According to r²SCAN, monoclinic Ca2Ni2Al3 (space group C2/m) (remark: metallic, and in good metals electrons carry most of the heat) has a bulk/shear modulus ratio of 1.58, a P-wave velocity V_P of 6.09 km/s, a sound velocity v_T (shear mode) of 3.57 km/s, an average acoustic velocity of 3.95 km/s, a Debye temp. of 443 K and a minimum lattice thermal conductivity of 1.0 W/mK.